First-principles data

r²SCAN+rVV10 predicts that Ir_3 on α-cristobalite SiO2(101) with 4.9 Cl/nm² (most stable configuration found, no reaction with the surface) (remark: this method missed its lab check; an atom lies within the surface; rests on an intact structure that is metastable against reacting with the surface) has an E_(N−1) + E_1 − E_N (adsorbed clusters and isolated adatom) of 2.83 eV.